First-principles data

Task: estimate the DFT (PBEsol) result for random substitution of hafnium by aluminum in orthorhombic HfAl (space group Cmcm, #63) (c = 6.2/100 per lattice site, or 12% relative to Hf sites only).
Answer: smallest nearest-neighbour separation between hafnium atoms 2.98 Å, closest Hf···Al contact 2.77 Å and smallest nearest-neighbour separation between aluminum atoms 2.56 Å